Ca2NiIrSb2 in Ibam, Mössbauer hyperfine parameters of 121Sb by r2SCAN -> δ(Sb) relative to InSb 1.93 mm/s, electric quadrupole interaction parameter eQV_zz for antimony 3.33 mm/s, principal component of the electric field gradient at the antimony site -7.60 ×10²¹ V/m², asymmetry parameter of the electric field gradient at Sb 0.12
VPd9Sb2 in P4/mmm, 121Sb Mössbauer spectrum by r2SCAN -> δ(Sb) relative to InSb 0.60 mm/s, electric quadrupole interaction parameter eQV_zz for antimony -0.64 mm/s, principal component of the electric field gradient at the antimony site 1.47 ×10²¹ V/m², asymmetry parameter of the electric field gradient at Sb 0.00
Ba5Sb2O9(O2) in C2/c, 121Sb Mössbauer spectrum by r2SCAN -> δ(Sb) relative to InSb 7.50 mm/s, electric quadrupole interaction parameter eQV_zz for antimony -1.78 mm/s, principal component of the electric field gradient at the antimony site 4.05 ×10²¹ V/m², asymmetry parameter of the electric field gradient at Sb 0.34
In3GaSb4 in P-43m, Mössbauer hyperfine parameters of 121Sb by r2SCAN+rVV10 -> δ(Sb) relative to InSb 0.52 mm/s, electric quadrupole interaction parameter eQV_zz for antimony -1.62 mm/s, principal component of the electric field gradient at the antimony site 3.70 ×10²¹ V/m², asymmetry parameter of the electric field gradient at Sb 0.00